We ran PBEsol on SrCu2GeSb2 [P-3m1, trigonal] ((0001) biaxial strain, ε = -2%) and found that its mean density of states in a window of roughly ±0.2 eV centred on EF is 0.120 states/eV per atom, its E_strained − E_unstrained is 6.784 meV/atom and its direction-averaged in-plane stress σip (positive for tension) is -2.550 GPa. Measurements on unstrained Mg2Ge (Fm-3m) find a refractive index of 3.9 (at 550 nm, approximate value). We ran HSE06 on antifluorite magnesium germanide (+2% axial strain along [001] at fixed cross-section) and found that its onset energy of strong light absorption (abs. coeff. 10/μm) is 2.192 eV, its optical reflectance for 589 nm light is 43.86 %, its n(589 nm) is 4.907, its optical constant k at λ = 589 nm is 0.260, its n(193 nm) is 0.662 and its optical constant k at λ = 193 nm is 2.309. We ran r2SCAN on CaTiP2O8 [C2/m] and found that its volume is 12 Å³ per atom. We ran MACE-MPA-0 (machine-learned potential) on Ta5Ru [C2/m] and found that its lowest zone-center optical phonon frequency (negative if imaginary) is 110.2 1/cm. We ran r2SCAN on Sr2AuSbO6 [C2/m] and found that its volume is 14 Å³ per atom. When high-temperature hexagonal barium aluminate ((0001) in-plane biaxial strain of +2.4%, no out-of-plane cell relaxation) is calculated with rigid-ion Morse (force field), the E_strained − E_unstrained is 9.614 meV/atom and the direction-averaged in-plane stress σip (positive for tension) is 4.094 GPa. When CuMn2Al3 [P4/mmm, tetragonal] is calculated with SevenNet-0 (machine-learned potential), the lowest zone-center optical phonon frequency (negative if imaginary) is 109.7 1/cm. When Rh2Pd3 [R-3m] (at 8 GPa) is calculated with WC, the mean density of states in a window of roughly ±0.2 eV centred on EF is 1.685 states/eV per atom. We ran r2SCAN+rVV10 on Fr2PdH4 [I4/mmm, tetragonal] and found that its volume is 25 Å³ per atom. We ran PBEsol on Ta5CrMn6 [Immm] and found that its volume is 13 Å³ per atom. When carbon diselenide [Pnma, orthorhombic] is calculated with LDA, the CBM effective mass is 1.23 m_0. When Y3SnN [Pm-3m] is calculated with r2SCAN (remark: doubtful: two programs disagree under PBEsol), the mean density of states in a window of roughly ±0.2 eV centred on EF is 0.546 states/eV per atom.